First-principles data

Pt2Ni (space group No. 164), (0001) surface plane, film thickness 19.4 Å by GGA-PBEsol -> mean distance to the nearest neighbour 2.576 Å, distance between the film's outermost nuclei 17.03 Å, shortest distance between two atoms 2.572 Å
PbZnO2 (space group P21/m), (010) surface, 16.5 Å film by r2SCAN meta-GGA -> mean distance to the nearest neighbour 1.987 Å, distance between the film's outermost nuclei 13.58 Å, shortest distance between two atoms 1.798 Å
CoNiRu (space group No. 44), (010) surface plane, film thickness 5.3 Å by GGA-PBEsol -> mean distance to the nearest neighbour 2.438 Å, distance between the film's outermost nuclei 3.447 Å, shortest distance between two atoms 2.413 Å
PtPdSi2 (space group No. 26), (010) surface plane, film thickness 6.1 Å by GGA-PBE -> mean distance to the nearest neighbour 2.401 Å, distance between the film's outermost nuclei 4.760 Å, shortest distance between two atoms 2.372 Å
alpha-GaN, (10-10) surface plane, film thickness 11.2 Å by GGA-PBE -> mean distance to the nearest neighbour 1.911 Å, distance between the film's outermost nuclei 9.269 Å, shortest distance between two atoms 1.829 Å
chalcopyrite CuGaSe2, (110) surface plane, film thickness 5.9 Å by GGA-PBEsol -> mean distance to the nearest neighbour 2.360 Å, distance between the film's outermost nuclei 4.544 Å, shortest distance between two atoms 2.328 Å
B31 NiSi, (100) surface plane, film thickness 5.1 Å by GGA-PBEsol -> mean distance to the nearest neighbour 2.263 Å, distance between the film's outermost nuclei 4.183 Å, shortest distance between two atoms 2.250 Å
CuPbO2 (space group No. 99), 2D form, thickness of 4 layers by rev-vdW-DF2 -> mean distance to the nearest neighbour 2.061 Å, height between the outermost atoms 14.08 Å, mean spacing of the layers 4.149 Å
TiNbO4 (space group No. 119), (100) surface plane, film thickness 7.9 Å by GGA-PBE -> mean distance to the nearest neighbour 1.892 Å, distance between the film's outermost nuclei 6.252 Å, shortest distance between two atoms 1.807 Å
B33 ZrNi, (110) surface plane, film thickness 9.3 Å by GGA-PBEsol -> mean distance to the nearest neighbour 2.559 Å, distance between the film's outermost nuclei 8.019 Å, shortest distance between two atoms 2.519 Å
Hf2TiN3 (space group No. 139), (110) surface plane, film thickness 4.5 Å by GGA-PBE -> mean distance to the nearest neighbour 2.162 Å, distance between the film's outermost nuclei 2.467 Å, shortest distance between two atoms 2.160 Å
β-Ge3N4, (0001) surface plane, film thickness 4.7 Å by GGA-PBE -> mean distance to the nearest neighbour 1.802 Å, distance between the film's outermost nuclei 3.827 Å, shortest distance between two atoms 1.744 Å
GaAlN2 (space group No. 160), (11-20) surface plane, film thickness 4.7 Å by GGA-PBEsol -> mean distance to the nearest neighbour 1.836 Å, distance between the film's outermost nuclei 3.268 Å, shortest distance between two atoms 1.797 Å
HfZrS2Te2 (space group No. 6), 2D form, thickness of 2 layers by PBE+D3(BJ) -> mean distance to the nearest neighbour 2.648 Å, height between the outermost atoms 9.518 Å, mean spacing of the layers 6.261 Å
Pt2Ni3 (space group No. 12), (001) surface plane, film thickness 4.1 Å by GGA-PBEsol -> mean distance to the nearest neighbour 2.473 Å, distance between the film's outermost nuclei 2.895 Å, shortest distance between two atoms 2.473 Å
hexagonal ReB2, (10-10) surface plane, film thickness 7.5 Å by GGA-PBEsol -> mean distance to the nearest neighbour 1.900 Å, distance between the film's outermost nuclei 5.560 Å, shortest distance between two atoms 1.721 Å
β-InSe, 2D form, 1-layer slab by PBE+D3(BJ) -> mean distance to the nearest neighbour 2.663 Å, height between the outermost atoms 5.391 Å, lattice constant a 4.027 Å
Tl3InGa2C3 (space group No. 189), (10-10) surface plane, film thickness 10.7 Å by GGA-PBEsol -> mean distance to the nearest neighbour 2.320 Å, distance between the film's outermost nuclei 10.89 Å, shortest distance between two atoms 1.919 Å
Ba3Sr (space group No. 225), (110) surface plane, film thickness 10.3 Å by GGA-PBEsol -> mean distance to the nearest neighbour 4.122 Å, distance between the film's outermost nuclei 6.905 Å, shortest distance between two atoms 4.065 Å
LuY2Ni3Sb3 (space group No. 156), (11-20) surface plane, film thickness 6.7 Å by GGA-PBE -> mean distance to the nearest neighbour 2.646 Å, distance between the film's outermost nuclei 4.753 Å, shortest distance between two atoms 2.576 Å
InAlAsSb (space group P2221), (110) surface, 13.1 Å film by GGA-PBE -> mean distance to the nearest neighbour 2.594 Å, distance between the film's outermost nuclei 11.88 Å, shortest distance between two atoms 2.471 Å
MnS2 (space group No. 227), (001) surface plane, film thickness 4.7 Å by GGA-PBEsol -> mean distance to the nearest neighbour 2.156 Å, distance between the film's outermost nuclei 2.836 Å, shortest distance between two atoms 2.130 Å
PbSi5 (space group P3m1), (11-20) surface, 6.0 Å film by GGA-PBEsol -> mean distance to the nearest neighbour 2.380 Å, distance between the film's outermost nuclei 5.043 Å, shortest distance between two atoms 2.281 Å
Pb3GeSn2 (space group No. 44), (010) surface plane, film thickness 7.0 Å by GGA-PBEsol -> mean distance to the nearest neighbour 2.851 Å, distance between the film's outermost nuclei 5.509 Å, shortest distance between two atoms 2.753 Å
Ta3NbS8 (space group P-3m1), sheet, 1 layer by r2SCAN+D3(BJ) -> mean distance to the nearest neighbour 2.467 Å, height between the outermost atoms 3.040 Å, lattice constant a 6.747 Å
NiAs-type SnCu, (10-10) surface plane, film thickness 14.3 Å by r2SCAN meta-GGA -> mean distance to the nearest neighbour 2.570 Å, distance between the film's outermost nuclei 12.76 Å, shortest distance between two atoms 2.472 Å
ZnO, (110)-oriented slab, ~10 Å thick, outermost Zn replaced by Cu by GGA-PBE -> mean distance to the nearest neighbour 1.934 Å, height between the outermost atoms 8.123 Å, distance from a replaced site to the nearest atom of the rest of the film 1.840 Å
HfTiN2 (space group No. 187), (11-20) surface plane, film thickness 9.1 Å by GGA-PBEsol -> mean distance to the nearest neighbour 2.079 Å, distance between the film's outermost nuclei 7.606 Å, shortest distance between two atoms 1.954 Å
awaruite (Ni3Fe), (111) surface plane, film thickness 6.1 Å by GGA-PBE -> mean distance to the nearest neighbour 2.472 Å, distance between the film's outermost nuclei 4.038 Å, shortest distance between two atoms 2.466 Å
TaCu (space group No. 166), (11-20) surface plane, film thickness 5.6 Å by GGA-PBE -> mean distance to the nearest neighbour 2.592 Å, distance between the film's outermost nuclei 3.900 Å, shortest distance between two atoms 2.540 Å
InBNAs (space group No. 160), (11-20) surface plane, film thickness 3.5 Å by GGA-PBEsol -> mean distance to the nearest neighbour 1.730 Å, distance between the film's outermost nuclei 2.224 Å, shortest distance between two atoms 1.394 Å
Sn2Ge3S2Te3 (space group No. 8), (010) surface plane, film thickness 8.3 Å by GGA-PBEsol -> mean distance to the nearest neighbour 2.665 Å, distance between the film's outermost nuclei 6.569 Å, shortest distance between two atoms 2.444 Å